Formula & Case & Method & Remark & r(Cl–Ga) of the bond to the substrate prior to the kick [Å] & pre-kick Bader charge of the kicked Cl [e] & pre-recoil average Bader net charge of the gallium atoms bonded to it [e] \\
\hline
initially bare amorphous InGaZnO4, then modified (added HCl: 1.7 per nm²) & recoil ejection of Cl from the surface, kick along the outward normal to the Cl atom, which has 1 Cl-Ga bond to the surface and lies 0.61 Å below the highest atom, 1.16 nm² cell at 0 K & DFT-r2SCAN & a learned potential made the glass & 2.15 & -0.59 & 1.78 \\